DFT results

Sn2AsI (space group R-3m) was studied in TPSS (remark: doubtful), where its electronic density of states near the Fermi level (within about 0.2 eV) equals 0.128 states/eV per atom.
Within PBE+D3, CuMgPI (space group P4/mmm) (on the lattice of MgCuPBr) is found to have an electronic density of states near the Fermi level (within about 0.2 eV) of 0.515 states/eV per atom and an avg. Fermi velocity v_F of 4.985 10⁵ m/s.
Within r2SCAN+rVV10, ScV2N2Br (space group P-6m2) (+4.5% uniaxial strain along [1-100]) is found to have an electronic density of states near the Fermi level (within about 0.2 eV) of 0.789 states/eV per atom, an E_strained − E_unstrained of 19.42 meV per atom and a uniaxial stress σ (positive in tension) of 10.27 GPa.
NbLiNCl (space group P-6m2) was studied in DFT-PBE, where its electronic density of states near the Fermi level (within about 0.2 eV) equals 0.537 states/eV per atom.
TaInP2O (space group C2/m) (at 12 GPa) was studied in DFT-PBE (remark: doubtful), where its electronic density of states near the Fermi level (within about 0.2 eV) equals 0.060 states/eV per atom.
Within DFT-r2SCAN, InNaO (indium sodium oxide) (space group P4/mmm) (+1% biaxial strain in the (001) plane) is found to have an electronic density of states near the Fermi level (within about 0.2 eV) of 0.200 states/eV per atom.
the Nb-Mo compound NbMo3 (space group P2/m) was studied in AM05, where its electronic density of states near the Fermi level (within about 0.2 eV) equals 0.489 states/eV per atom and its avg. Fermi velocity v_F equals 7.078 10⁵ m/s.
Ta3Mn3Sb2 (tantalum manganese antimonide) (space group Pmm2) (+2.4% biaxial strain in the (010) plane, other dimensions held) was studied in DFT-PBE, where its electronic density of states near the Fermi level (within about 0.2 eV) equals 0.705 states/eV per atom, its spin polarisation of the electronic states near the Fermi level equals 28.72 %, its largest local magnetic moment (spin contribution) equals 2.544 μ_B, its E_strained − E_unstrained equals 20.24 meV per atom and its mean in-plane stress σ_∥ (positive = tensile) equals 7.580 GPa.
Within GFN1-xTB (tight binding), Ge2C3 (space group R3m) (at 4 GPa) is found to have an electronic density of states near the Fermi level (within about 0.2 eV) of 0.178 states/eV per atom.
TaScCO (space group P-6m2) was studied in WC, where its electronic density of states near the Fermi level (within about 0.2 eV) equals 0.153 states/eV per atom.
Within DFT-PBEsol, Al4AsPS3 (space group P-6m2) is found to have an electronic density of states near the Fermi level (within about 0.2 eV) of 0.167 states/eV per atom.
Within PW91, WTiO4 (tungsten titanium oxide) (space group I-4m2) is found to have an electronic density of states near the Fermi level (within about 0.2 eV) of 0.338 states/eV per atom.
BiCoO3 (bismuth cobaltite) (space group R3c) was studied in DFT-PBEsol (remark: doubtful), where its electronic density of states near the Fermi level (within about 0.2 eV) equals 0.330 states/eV per atom.
Co2VSi (cobalt vanadium silicide) (space group Fm-3m) was studied in DFT (LDA), where its electronic density of states near the Fermi level (within about 0.2 eV) equals 1.223 states/eV per atom and its largest local magnetic moment (spin contribution) equals 0.729 μ_B.
CuO (cupric oxide) (space group Cmce) was studied in LDA+U (remark: doubtful), where its electronic density of states near the Fermi level (within about 0.2 eV) equals 0.661 states/eV per atom.
TiNiGeSi (space group Pm) (+1.6% biaxial strain in the (001) plane) was studied in DFT-PBEsol, where its electronic density of states near the Fermi level (within about 0.2 eV) equals 0.619 states/eV per atom, its E_strained − E_unstrained equals 4.147 meV per atom and its mean in-plane stress σ_∥ (positive = tensile) equals 2.936 GPa.
Within DFT-PBE, WReS4 (space group P-6m2) (at 1 GPa) is found to have an electronic density of states near the Fermi level (within about 0.2 eV) of 0.495 states/eV per atom, a spin polarisation of the electronic states near the Fermi level of 28.65 % and a largest local magnetic moment (spin contribution) of 0.488 μ_B.
Li2PbSbBi (space group P4mm) was studied in DFT-PBE, where its electronic density of states near the Fermi level (within about 0.2 eV) equals 0.430 states/eV per atom.
Ta2VC3 (tantalum vanadium carbide) (space group Immm) (+2.4% biaxial strain in the (100) plane) was studied in LDA (VWN), where its electronic density of states near the Fermi level (within about 0.2 eV) equals 0.451 states/eV per atom.
the Ru-Rh compound Ru2Rh (space group Cmcm) (-1% biaxial strain in the (100) plane) was studied in DFT-r2SCAN, where its electronic density of states near the Fermi level (within about 0.2 eV) equals 0.800 states/eV per atom, its E_strained − E_unstrained equals 5.928 meV per atom and its mean in-plane stress σ_∥ (positive = tensile) equals -6.880 GPa.
Within LAK, the Ag-Cu-Ni-Sn compound AgCu3Ni2Sn2 (space group Pmm2) (+1.5% uniaxial strain along [100]) is found to have an electronic density of states near the Fermi level (within about 0.2 eV) of 0.411 states/eV per atom.
PtSiCSn (space group P3m1) (+1.5% biaxial strain in the (0001) plane) was studied in r2SCAN+rVV10, where its electronic density of states near the Fermi level (within about 0.2 eV) equals 0.313 states/eV per atom.
HfTiCu2Ge2 (hafnium titanium copper germanide) (space group I4mm) was studied in DFT-PBEsol, where its electronic density of states near the Fermi level (within about 0.2 eV) equals 0.325 states/eV per atom.
Experiment gives Ni (Fm-3m) a shear modulus of 75.8 GPa (293 K), a Young's modulus of 207 GPa and a C11 of 246.5 GPa (fcc). Within DFT-r2SCAN, Ni (nickel) (space group Fm-3m) is found to have an electronic density of states near the Fermi level (within about 0.2 eV) of 1.220 states/eV per atom, an avg. Fermi velocity v_F of 3.563 10⁵ m/s, a spin polarisation of the electronic states near the Fermi level of -77.27 %, a Hill shear modulus of 108.3 GPa, a VRH Young's modulus of 278.4 GPa and an elastic stiffness c11 of 308.5 GPa.